{"compound": "aluminum nitride", "system": "nickel at an interstitial site (Ni_{i})", "method": "HSE06", "remark": "a lower state may be missing; this method missed its lab check on levels", "zero phonon line (hole capture at charge 0) [eV]": 3.04, "relaxation energy (hole capture at charge 0) [eV]": 0.96, "mean phonon energy (hole capture at charge 0) [meV]": 77, "lower bound on the Huang Rhys factor (hole capture at charge 0)": 12.5, "classical barrier to nonradiative capture (hole capture at charge 0) [eV]": 1.13, "emission peak if radiative (hole capture at charge 0) [eV]": 2.08}
{"compound": "the gas-phase dissociative electron attachment e⁻ + Zn(MeCp)2 → Zn(MeCp) + MeCp⁻", "method": "r2SCAN-D4//ωB97X-D3(BJ)", "remark": "not checked against measurements", "thermochemical threshold energy at 0 K [eV]": 0.85}
{"compound": "clean (111) surface of iridium", "system": "surface Ir atom (bonded to H and 9 Ir; level with the adsorbate-free surface's top heavy atom; one of 6 alike) beside reacted RuCp2 (split into C10H8Ru (on Ir) and 2 × H (on Ir)), coverage 0.98 per nm²", "method": "r2SCAN ΔSCF on r2SCAN+rVV10 geometries", "remark": "its lab check passed, but had no case like this; other products may be lower", "core-level Ir 4f7/2 binding energy (from the Fermi level, calibrated to one measured line) [eV]": 60.33, "core-level Ir 4f7/2 binding-energy shift (relative to the substrate's own line) [eV]": -0.48, "initial-state part of the Ir 4f7/2 shift (relative to the substrate's own line) [eV]": -0.49, "final-state (screening) part of the Ir 4f7/2 shift (relative to the substrate's own line) [eV]": 0.01}
{"compound": "α-cristobalite SiO2(101) with 4.9 single Si-OH groups per nm²", "system": "reaction O-H* + O-BCl2* → (O)2BCl* + HCl (later ligand exchange; following O-H* + BCl3 → O-BCl2* + HCl; the grafted B is bonded to one O of the surface), 1.63 nm² cell", "method": "r2SCAN+rVV10", "zero-point correction to the activation barrier [eV]": -0.04, "zero-point correction to the reaction energy (to the separated products) [eV]": -0.12}
{"compound": "MoCl5 adsorbed on Mo(110) precovered with 3.6 C2H5 per nm²", "system": "1.12 nm² cell", "method": "rev-vdW-DF2", "remark": "this method missed its lab check on clean surfaces; the layer rearranges into a higher form than its reference, and a lower one may exist; it may split as it lands; an adsorbed state may be short-lived", "change in adsorption energy from the clean surface (positive if weaker) [eV]": 0.54}
{"compound": "BiScO3 in its defect-pyrochlore form", "system": "stress-free", "method": "HSE06 on r2SCAN+rVV10 geometries", "remark": "not checked against measurements; the defect-pyrochlore cell is partly reconstructed; the defect-pyrochlore cell's phonons weren't tested", "energy relative to the perovskite phase [meV per formula unit]": 457.5}
{"compound": "bare TiN(100) surface", "system": "reaction MoCl5 → MoCl4* + Cl* at a full inhibitor layer of acetylacetone (enol) (bound by Hacac → C5H7O2* + ½ H2; 3.4 per nm²), 1.78 nm² cell", "method": "rev-vdW-DF2//r2SCAN+rVV10", "remark": "not checked against measurements; the adsorbed precursor is ionized, so this holds only at about one per cell", "activation barrier (from the adsorbed state) [eV]": 1.47}
{"compound": "H-terminated 4H-SiC(0001) (one H per surface Si atom)", "system": "reaction Si-H* + SiMe3(NMe2) → Si-NMe2* + SiHMe3 (SiMe3(NMe2) = (dimethylamino)trimethylsilane), 0.98 nm² cell, gas at 10 Pa", "method": "transition-state theory on HSE06-D3(BJ)//r2SCAN+rVV10", "remark": "r2SCAN+rVV10 missed its lab check on sticking probabilities; on the hexagonally stacked one of this polytype's two terraces; with estimated vibrations", "log10 of the net rate per site in s⁻¹, ignoring competing reactions (150 °C)": -36.2, "log10 of the net rate per site in s⁻¹, ignoring competing reactions (250 °C)": -29.8, "log10 of the net rate per site in s⁻¹, ignoring competing reactions (350 °C)": -25.4, "log10 of the net rate per site in s⁻¹, ignoring competing reactions (450 °C)": -22.2}
{"compound": "HBr adsorbed on the hydroxylated (-111) surface of monoclinic HfO2 carrying 2.3 terminal OH, 2.3 bridging OH and 2.3 H2O per nm²", "system": "coverage 0.76 per nm², intact", "method": "r2SCAN+rVV10", "remark": "not checked against measurements; at best metastable, as a reacted form is lower in r2SCAN+rVV10", "adsorption energy (negative if bound) [eV]": -0.44}
{"compound": "amorphous InGaZnO4 quenched at 3 K/ps", "system": "O atom (neighbours Ga at 1.83 Å (which has 4 O), Ga at 1.84 Å (4 O), In at 2.25 Å (6 O); 2.84 Å from the defect) at interstitial H (charge -1; as H on metal; nearest metals In at 1.7 Å, Zn at 2.5 Å, Ga at 2.7 Å, Ga at 2.7 Å and Ga at 3.6 Å)", "method": "r2SCAN", "remark": "not checked against measurements; a learned potential made the glass; usually not the lowest form at this charge; includes a lasting rearrangement of the glass; without the cell's charged background, about 0.2 eV higher per unit of positive charge; with the core hole its sign may differ", "initial-state O 1s binding-energy shift (relative to its element's mean in the defect-free film) [eV]": -0.69, "initial-state O 1s binding-energy shift (relative to the same atom without the defect) [eV]": -1.13}
{"compound": "diamond cubic Si", "space_group": "Fd-3m", "system": "C on Si's site next to interstitial N, charge 0, spin 1/2, about C1 symmetry, nucleus: Si with 4 Si at 2.32 to 2.41 Å, 2.37 Å from the atom with the most spin", "method": "PBEsol on HSE06 geometries", "net spin on the atom (in its Voronoi cell) [electrons]": 0.041}
{"compound": "an antiparallel bilayer of PtSe2 with its upper layer shifted 1/6 of the cell's long diagonal from AbC CbA stacking", "system": "at +2% biaxial strain, sites lettered from the bottom, anions in capitals, AbC AcB is at 1/3", "method": "r2SCAN+rVV10", "remark": "not checked against measurements", "energy relative to AbC AcB stacking [meV per unit cell]": 85.88, "interlayer spacing between the facing atomic planes [Å]": 3.456, "electrostatic potential step (vacuum above minus below) [mV]": 12.5}
{"compound": "LaAuSb2", "space_group": "P4/nmm, No. 129", "system": "r2SCAN structure", "method": "r2SCAN + SOC", "remark": "without dispersion, so weakly bound layers or chains may lie too far apart", "product ρλ of resistivity and mean free path (constant mean free path, along a) [×10⁻¹⁶ Ω m²]": 18.4, "product ρλ of resistivity and mean free path (constant mean free path, along c) [×10⁻¹⁶ Ω m²]": 207, "product ρλ of resistivity and mean free path (constant mean free path, from the conductivity's mean over directions) [×10⁻¹⁶ Ω m²]": 26.4}
{"compound": "native oxide of Co metal (wurtzite CoO(0001) model, 5.7 bridging OH groups per nm²)", "system": "reaction O-H* + Hf(NEtMe)4 → O-Hf(NEtMe)3* + HNEtMe (Hf(NEtMe)4 = tetrakis(ethylmethylamido)hafnium), 1.40 nm² cell", "method": "optB88-vdW//r2SCAN+rVV10", "remark": "r2SCAN+rVV10 missed its lab check on barriers; includes a rearrangement of the surface; this method nearly closes the oxide's gap", "activation barrier (from the adsorbed state) [eV]": 0.18}
{"compound": "initially clean β-Si3N4(10-10) surface after adsorption of 3.0 HF molecules per nm²", "system": "1.32 nm² cell", "method": "r2SCAN+rVV10", "remark": "a rebuilt layer, which a real surface needn't reach", "number of broken back bonds in the cell": 3}
{"compound": "niobium monosulfide", "space_group": "P-6m2, No. 187", "system": "averaged over orientations, single crystal with fully diffuse surfaces", "method": "r2SCAN + a Boltzmann size-effect model", "remark": "not checked against measurements; its bulk resistivity comes from a calculation that missed its lab check", "thin-film resistivity at 295 K (5 nm thick) [μΩ cm]": 28.2, "thin-film resistivity at 295 K (10 nm thick) [μΩ cm]": 23.8, "thin-film resistivity at 295 K (20 nm thick) [μΩ cm]": 21.7, "thin-film resistivity at 295 K (50 nm thick) [μΩ cm]": 20.5}